cluster of 6 Pd atoms on the bare TiC(100) surface, most favorable stacked or standing-up configuration / r2SCAN+rVV10 / shortest intracluster Pd–Pd distance: 2.64 Å / nearest-neighbour distance to surface C: 1.98 Å / total Bader charge of the cluster: -1.04 e / net spin magnetization of the cluster by Hirshfeld partitioning: 0.0 μB / E_adh (vs. isolated cluster at its as-adsorbed geometry, positive if bound): 12.86 eV
Pd4 adsorbed on clean wurtzite ZnO(10-10), lowest-energy flat-lying configuration / r2SCAN+rVV10 (remark: the flat form isn't level) / shortest intracluster Pd–Pd distance: 2.54 Å / nearest-neighbour distance to surface O: 2.29 Å / total Bader charge of the cluster: 0.21 e / net spin magnetization of the cluster by Hirshfeld partitioning: 1.8 μB / E_adh (vs. isolated cluster at its as-adsorbed geometry, positive if bound): 4.66 eV
Rh(111)-supported Pd4 cluster, lowest-energy flat-lying configuration / PBEsol / shortest intracluster Pd–Pd distance: 2.70 Å / nearest-neighbour distance to surface Rh: 2.60 Å / total Bader charge of the cluster: -0.19 e / net spin magnetization of the cluster by Hirshfeld partitioning: 0.0 μB / E_adh (vs. isolated cluster at its as-adsorbed geometry, positive if bound): 10.00 eV
Pd_4 cluster on 1L-MoSe2, most favorable stacked or standing-up configuration / r2SCAN+rVV10 / shortest intracluster Pd–Pd distance: 2.62 Å / nearest-neighbour distance to surface Se: 2.36 Å / total Bader charge of the cluster: 0.02 e / net spin magnetization of the cluster by Hirshfeld partitioning: 0.0 μB / E_adh (vs. isolated cluster at its as-adsorbed geometry, positive if bound): 4.25 eV
Ti(0001)-supported Pd3 cluster, lowest-energy flat-lying configuration / PBEsol (remark: the program warned about an electronic state; the slab's magnetism may be an artefact) / shortest intracluster Pd–Pd distance: 2.83 Å / nearest-neighbour distance to surface Ti: 2.44 Å / net spin magnetization of the cluster by Hirshfeld partitioning: 0.0 μB / E_adh (vs. isolated cluster at its as-adsorbed geometry, positive if bound): 14.17 eV
a 2-atom Pd cluster on bare InP(110), lowest form found, including any reaction with the surface / r2SCAN+rVV10 (remark: an atom lies within the surface; it reacts with the surface, and a lower structure may well be missing) / shortest intracluster Pd–Pd distance: 3.23 Å / nearest-neighbour distance to surface P: 2.40 Å / total Bader charge of the cluster: -0.59 e / net spin magnetization of the cluster by Hirshfeld partitioning: 0.0 μB / E_adh (vs. isolated cluster at its as-adsorbed geometry, positive if bound): 7.36 eV
Pd_6/(2×1)-O/W(110) (θ_O = 0.5 ML, O at 3-fold hollow sites), lowest-energy flat-lying configuration / r2SCAN+rVV10 (remark: the flat form isn't level) / shortest intracluster Pd–Pd distance: 2.75 Å / nearest-neighbour distance to surface O: 2.04 Å / total Bader charge of the cluster: -1.32 e / net spin magnetization of the cluster by Hirshfeld partitioning: 0.0 μB / E_adh (vs. isolated cluster at its as-adsorbed geometry, positive if bound): 17.20 eV
a 2-atom Pd cluster on bare RuAl(110), lowest flat-lying form / PBEsol / shortest intracluster Pd–Pd distance: 2.86 Å / nearest-neighbour distance to surface Al: 2.40 Å / total Bader charge of the cluster: -1.45 e / net spin magnetization of the cluster by Hirshfeld partitioning: 0.0 μB / E_adh (vs. isolated cluster at its as-adsorbed geometry, positive if bound): 7.59 eV